Pt2Al3 (space group #164) was studied in RPBE + Boltzmann transport (remark: the same calculation in r2SCAN missed its lab check), where its electron mean free path at 295 K, as ρλ over the phonon-limited resistivity (along a) equals 25.3 nm, its electron mean free path at 295 K, as ρλ over the phonon-limited resistivity (along c) equals 26.9 nm, its current-weighted electron mean free path at 295 K (along a) equals 26.8 nm and its current-weighted electron mean free path at 295 K (along c) equals 28.6 nm.

Within a mean-field microkinetic model on optB88-vdW//rev-vdW-DF2 (worse than guessing on published processes), ABC-type thermal ALD of Mo on Mo(110) (A = MoH2Cp2, B = O2, C = CH3OH) (doses: 10 Pa for 2 s then 100 Pa for 10 s then 100 Pa for 10 s, with 5 s purges) (remark: this model missed its lab check; the model has no sink for the precursor's carbon, so any that stays limits growth; saturation is unsure, as dense layers rebuild the surface; the window has gaps) is found to have a lowest temperature of the ALD window (scanned from 50 to 400 °C) of 225 °C.